Crystal  Space group  Functional  Energy gain of the FM state over the most stable alternative spin configuration [meV per magnetic atom]
Ca4Fe14O25  R32  r2SCAN+U  -165